Calculated properties

Calculations on the gas-phase oxidative addition Ru(cod)(CO)2 + CH3CH2I → Ru(C2H5)(cod)I(CO)2 (cod: 1,5-cyclooctadiene) with ωB97X-D3(BJ) yield a Hirshfeld charge q_Ru in reactant 1 of 0.24 e, an internuclear distance of the reacting C–I bond in the second reactant of 2.13 Å, a BO_Mayer(C–I) of the reacting bond in reactant 2 of 1.03 and a Hirshfeld partial charge on C at the reaction site of the second reactant of -0.08 e.